non-crystalline In–Ga–Zn oxide with [In]:[Ga]:[Zn] = 3:1:2, Zn atom (bonded to 5 O; 3.13 Å from the defect) at interstitial H (charge -1; as a hydroxyl; nearest metals Ga at 2.3 Å, In at 2.7 Å, In at 2.7 Å, Zn at 3.1 Å and In at 3.2 Å) by DFT (r2SCAN) (remark: not checked against measurements; a learned potential made the glass; metals trap two of the electrons, and in HSE06 such forms are almost never as stable as charge +1; includes a lasting rearrangement of the glass; without the cell's charged background, about 0.2 eV higher per unit of positive charge; with the core hole its sign may differ) -> Zn 1s binding energy shift without final-state effects, relative to the Zn average in the defect-free film -0.15 eV, initial-state chemical shift of the Zn 1s XPS binding energy from the same atom's defect-free value -0.07 eV
non-crystalline InGaZnO4 formed by cooling at 270 kelvin per picosecond, Zn atom (bonded to 4 O; 2.44 Å from the defect) at interstitial H (charge +1; as a hydroxyl; nearest metals Zn at 2.4 Å, Zn at 2.6 Å, In at 2.7 Å, Ga at 3.0 Å and In at 3.0 Å) by DFT (r2SCAN) (remark: not checked against measurements; a learned potential made the glass; includes a lasting rearrangement of the glass; without the cell's charged background, about 0.2 eV higher per unit of positive charge; with the core hole its sign may differ) -> Zn 1s binding energy shift without final-state effects, relative to the Zn average in the defect-free film -0.09 eV, initial-state chemical shift of the Zn 1s XPS binding energy from the same atom's defect-free value -0.02 eV